When an In atom (bonded to 5 O; 2.74 Å from the defect) at interstitial H (charge +1; as a hydroxyl; nearest metals In at 2.5 Å, In at 2.7 Å, In at 2.7 Å, In at 2.8 Å and In at 2.9 Å) in amorphous In-Ga oxide (In:Ga = 2:1) is calculated with LAK on r2SCAN geometries (remark: such values missed their lab check, which had only other elements; a learned potential made the glass), the ¹¹⁵In quadrupolar coupling constant C_Q is -198 MHz. We ran r2SCAN on an In atom (bonded to 6 O; 3.55 Å from the defect) at an O vacancy (charge +2; the missing O was bonded to 2 In and 1 Ga; nearest metals Ga at 1.8 Å, In at 2.0 Å, In at 2.5 Å, In at 3.4 Å and Zn at 3.5 Å) in a-In–Ga–Zn–O with cation ratio In:Ga:Zn = 3:1:1 (remark: such values missed their lab check, which had only other elements; a learned potential made the glass; includes a lasting rearrangement of the glass) and found that its ¹¹⁵In quadrupolar coupling constant C_Q is 74 MHz and its quadrupolar asymmetry is 0.26. We ran HSE06 on r2SCAN geometries on an In atom (bonded to 7 O at 2.07 to 2.55 Å) in a-In–Ga–Zn–O with cation ratio In:Ga:Zn = 4:1:1 (quenched sample no. 7, free of defects) (remark: such values missed their lab check, which had only other elements; a learned potential made the glass) and found that its ¹¹⁵In quadrupolar coupling constant C_Q is -238 MHz. We ran r2SCAN on an In atom (neighbours O at 2.05, 2.11, 2.11, 2.12 and 2.47 Å; nearest metal Ga at 3.35 Å; 2.91 Å from the defect) at interstitial H (charge +1; as a hydroxyl; nearest metals Ga at 2.4 Å, In at 2.6 Å, In at 2.7 Å, In at 2.9 Å and In at 3.1 Å) in amorphous InGaO_x (In/Ga = 3/1) (remark: such values missed their lab check, which had only other elements; a learned potential made the glass) and found that its ¹¹⁵In quadrupolar coupling constant C_Q is 229 MHz and its quadrupolar asymmetry is 0.68. We ran r2SCAN on an In atom (bonded to 5 O; 3.93 Å from the defect) at an O vacancy with one H 2.0 Å away (charge -1; as H on metal; the missing O was bonded to 1 In and 3 Zn; the metals nearest to the vacant site are In at 1.6 Å, Zn at 1.9 Å, Zn at 2.1 Å, Zn at 2.6 Å and Zn at 3.3 Å) in amorphous In-Zn oxide (In:Zn = 1:1) (remark: such values missed their lab check, which had only other elements; a learned potential made the glass; it may ionize in a larger cell; metals trap two of the electrons, and in HSE06 such forms are almost never as stable as charge +1; the sign means little, as η is near 1) and found that its ¹¹⁵In quadrupolar coupling constant C_Q is -170 MHz and its quadrupolar asymmetry is 0.92. We ran HSE06 on r2SCAN geometries on an In atom (bonded to 5 O; 3.22 Å from the defect) at an O vacancy with two H 4.1 and 4.2 Å away (charge 0; as two H on metals; the missing O was bonded to 4 In; the metals nearest to the vacant site are In at 2.3 Å, In at 2.6 Å, In at 2.6 Å, In at 2.8 Å and Zn at 3.0 Å) in amorphous In-Zn oxide (In:Zn = 1:2) (remark: such values missed their lab check, which had only other elements; a learned potential made the glass) and found that its ¹¹⁵In quadrupolar coupling constant C_Q is -301 MHz. We ran LAK on r2SCAN geometries on an In atom (bonded to 5 O; 3.29 Å from the defect) at an O vacancy holding two H (charge +2; as one H on metal and a hydroxyl; the missing O was bonded to 1 In and 3 Zn; nearest metals In at 1.9 Å, Zn at 2.2 Å, Zn at 2.2 Å, Zn at 2.3 Å and In at 3.3 Å) in amorphous In-Zn oxide (In:Zn = 1:3) (remark: such values missed their lab check, which had only other elements; a learned potential made the glass) and found that its ¹¹⁵In quadrupolar coupling constant C_Q is 286 MHz. When an In atom (bonded to 6 O; 3.47 Å from the defect) at interstitial H (charge -1; as H on metal; nearest metals In at 1.8 Å, Ga at 2.4 Å, Ga at 2.9 Å, In at 2.9 Å and Zn at 3.0 Å) in a-In–Ga–Zn–O with cation ratio In:Ga:Zn = 3:2:1 is calculated with HSE06 on r2SCAN geometries (remark: such values missed their lab check, which had only other elements; a learned potential made the glass; usually not the lowest form at this charge), the ¹¹⁵In quadrupolar coupling constant C_Q is -171 MHz. When an In atom (bonded to 5 O at 2.07 to 2.17 Å) in amorphous In-Ga oxide (In:Ga = 1:1) (defect-free, quenched sample 6) is calculated with HSE06 on r2SCAN geometries (remark: such values missed their lab check, which had only other elements; a learned potential made the glass), the ¹¹⁵In quadrupolar coupling constant C_Q is 245 MHz. We ran LAK on r2SCAN geometries on an In atom (with a share of the trapped electrons; neighbours O at 2.15, 2.16 and 2.24 Å; nearest metal In at 2.85 Å; 2.09 Å from the defect) at an O vacancy holding one H (charge -1; as H on metal; the missing O was bonded to 3 In and 1 Zn; nearest metals In at 2.1 Å, In at 2.1 Å, Zn at 2.2 Å, In at 2.6 Å and Zn at 3.7 Å) in amorphous In-Ga-Zn oxide (In:Ga:Zn = 10:1:1) (remark: such values missed their lab check, which had only other elements; a learned potential made the glass; it may ionize in a larger cell; metals trap two of the electrons, and in HSE06 such forms are almost never as stable as charge +1; the sign means little, as η is near 1) and found that its ¹¹⁵In quadrupolar coupling constant C_Q is -342 MHz and its quadrupolar asymmetry is 0.94. When an In atom (bonded to 6 O; 3.95 Å from the defect) at an O vacancy holding one H (charge -1; as H on metal; the missing O was bonded to 3 In and 1 Ga; nearest metals In at 2.2 Å, In at 2.6 Å, Ga at 2.7 Å, In at 2.8 Å and In at 3.3 Å) in a-In–Ga–Zn–O with cation ratio In:Ga:Zn = 5:1:6 is calculated with r2SCAN (remark: such values missed their lab check, which had only other elements; a learned potential made the glass; it may ionize in a larger cell; metals trap two of the electrons, and in HSE06 such forms are almost never as stable as charge +1), the ¹¹⁵In quadrupolar coupling constant C_Q is -188 MHz and the quadrupolar asymmetry is 0.86. When an In atom (bonded to 6 O; 3.49 Å from the defect) at interstitial H (charge -1; as H on metal; nearest metals Ga at 1.8 Å, In at 1.9 Å, Ga at 2.6 Å, In at 2.8 Å and Zn at 3.5 Å) in a-InGaZnO4 (cooling rate 3 K/ps) is calculated with r2SCAN (remark: such values missed their lab check, which had only other elements; a learned potential made the glass; usually not the lowest form at this charge; includes a lasting rearrangement of the glass; the sign means little, as η is near 1), the ¹¹⁵In quadrupolar coupling constant C_Q is 95 MHz and the quadrupolar asymmetry is 0.92. We ran HSE06 on r2SCAN geometries on an In atom (bonded to 6 O; 3.58 Å from the defect) at an O vacancy (charge 0; the missing O was bonded to 3 In and 1 Zn; nearest metals In at 1.7 Å, Zn at 1.9 Å, In at 2.5 Å, In at 2.6 Å and In at 3.2 Å) in a-In–Ga–Zn–O with cation ratio In:Ga:Zn = 2:1:3 (remark: such values missed their lab check, which had only other elements; a learned potential made the glass; includes a lasting rearrangement of the glass) and found that its ¹¹⁵In quadrupolar coupling constant C_Q is -155 MHz. We ran HSE06 on r2SCAN geometries on an In atom (bonded to 6 O at 2.08 to 2.39 Å) in amorphous In2O3 (a-In2O3) (quenched sample no. 5, free of defects) (remark: such values missed their lab check, which had only other elements; a learned potential made the glass) and found that its ¹¹⁵In quadrupolar coupling constant C_Q is 112 MHz. We ran r2SCAN on an In atom (bonded to 4 O and 1 H; to 5 O without the defect; 2.37 Å from the defect) at an O vacancy with one H 2.1 Å away (charge -1; as H on metal; the missing O was bonded to 3 In; the metals nearest to the vacant site are In at 1.7 Å, In at 1.8 Å, In at 2.2 Å, In at 3.6 Å and In at 3.9 Å) in amorphous In-Zn oxide (In:Zn = 5:1) (remark: such values missed their lab check, which had only other elements; a learned potential made the glass; the structure isn't a minimum in HSE06; metals trap two of the electrons, and in HSE06 such forms are almost never as stable as charge +1) and found that its ¹¹⁵In quadrupolar coupling constant C_Q is -343 MHz and its quadrupolar asymmetry is 0.22. We ran r2SCAN on an In atom (bonded to 5 O and 1 H; to 6 O without the defect; 1.97 Å from the defect) at interstitial H (charge -1; as H on metal; nearest metals In at 1.9 Å, In at 2.0 Å, In at 2.2 Å, In at 3.0 Å and Zn at 3.3 Å) in amorphous InZnO_x (In/Zn = 2/1) (remark: such values missed their lab check, which had only other elements; a learned potential made the glass; usually not the lowest form at this charge; includes a lasting rearrangement of the glass) and found that its ¹¹⁵In quadrupolar coupling constant C_Q is -101 MHz and its quadrupolar asymmetry is 0.79. We ran LAK on r2SCAN geometries on an In atom (neighbours O at 2.01, 2.13, 2.14, 2.18 and 2.53 Å; nearest metal Ga at 3.06 Å; 3.88 Å from the defect) at an O vacancy (charge +2; the missing O was bonded to 2 In and 2 Ga; nearest metals In at 2.0 Å, Ga at 2.3 Å, Ga at 2.4 Å, In at 2.5 Å and In at 3.5 Å) in amorphous In-Ga oxide (In:Ga = 1:2) (remark: such values missed their lab check, which had only other elements; a learned potential made the glass) and found that its ¹¹⁵In quadrupolar coupling constant C_Q is -356 MHz and its quadrupolar asymmetry is 0.32. We ran HSE06 on r2SCAN geometries on an In atom (bonded to 6 O at 2.12 to 2.42 Å) in amorphous In-Ga-Zn oxide (In:Ga:Zn = 1:4:1) (defect-free, quenched sample 3) (remark: such values missed their lab check, which had only other elements; a learned potential made the glass) and found that its ¹¹⁵In quadrupolar coupling constant C_Q is -110 MHz. We ran r2SCAN on an In atom (with a share of the trapped electrons; neighbours O at 2.19, 2.22, 2.23 and 2.27 Å; H at 2.06 Å; nearest metal In at 2.79 Å; 1.83 Å from the defect) at an O vacancy holding one H (charge -1; as H on metal; the missing O was bonded to 3 In and 1 Zn; nearest metals In at 1.8 Å, In at 2.1 Å, Zn at 2.2 Å, In at 2.3 Å and Ga at 3.2 Å) in a-In–Ga–Zn–O with cation ratio In:Ga:Zn = 2:1:1 (remark: such values missed their lab check, which had only other elements; a learned potential made the glass; it may ionize in a larger cell; metals trap two of the electrons, and in HSE06 such forms are almost never as stable as charge +1) and found that its ¹¹⁵In quadrupolar coupling constant C_Q is -263 MHz and its quadrupolar asymmetry is 0.43. We ran HSE06 on r2SCAN geometries on an In atom (with a share of the trapped electrons; neighbours O at 2.12, 2.14 and 2.16 Å; nearest metal Zn at 2.54 Å; 2.86 Å from the defect) at interstitial H (charge -1; as a hydroxyl; nearest metals Zn at 2.3 Å, In at 2.6 Å, Ga at 2.8 Å, In at 2.9 Å and Zn at 3.0 Å) in a-In–Ga–Zn–O with cation ratio In:Ga:Zn = 5:1:3 (remark: such values missed their lab check, which had only other elements; a learned potential made the glass; it may ionize in a larger cell; metals trap two of the electrons, and in HSE06 such forms are almost never as stable as charge +1) and found that its ¹¹⁵In quadrupolar coupling constant C_Q is 332 MHz and its quadrupolar asymmetry is 0.73. When an In atom (bonded to 6 O; 3.87 Å from the defect) at an O vacancy with one H 2.9 Å away (charge -1; as H on metal; the missing O was bonded to 1 In and 2 Ga; the metals nearest to the vacant site are Ga at 1.4 Å, Ga at 1.6 Å, In at 2.2 Å, Ga at 2.8 Å and Ga at 3.5 Å) in a-In–Ga–Zn–O with cation ratio In:Ga:Zn = 2:3:1 is calculated with HSE06 on r2SCAN geometries (remark: such values missed their lab check, which had only other elements; a learned potential made the glass; metals trap two of the electrons, and in HSE06 such forms are almost never as stable as charge +1), the ¹¹⁵In quadrupolar coupling constant C_Q is 312 MHz. We ran HSE06 on r2SCAN geometries on an In atom (bonded to 6 O; 2.76 Å from the defect) at interstitial H (charge -1; as H on metal; nearest metals In at 1.8 Å, Zn at 2.0 Å, Ga at 2.7 Å, In at 2.8 Å and Zn at 2.9 Å) in a-In–Ga–Zn–O with cation ratio In:Ga:Zn = 3:1:2 (remark: such values missed their lab check, which had only other elements; a learned potential made the glass; usually not the lowest form at this charge; includes a lasting rearrangement of the glass) and found that its ¹¹⁵In quadrupolar coupling constant C_Q is 290 MHz. When an In atom (neighbours O at 2.02, 2.11, 2.14 and 2.23 Å; nearest metal Ga at 2.95 Å; 2.4 Å from the defect) at an O vacancy (charge +2; the missing O was bonded to 2 In and 1 Ga; nearest metals Ga at 2.0 Å, In at 2.4 Å, In at 2.4 Å, Zn at 3.1 Å and Ga at 3.3 Å) in a-In–Ga–Zn–O with cation ratio In:Ga:Zn = 2:1:2 is calculated with LAK on r2SCAN geometries (remark: such values missed their lab check, which had only other elements; a learned potential made the glass), the ¹¹⁵In quadrupolar coupling constant C_Q is -302 MHz and the quadrupolar asymmetry is 0.44.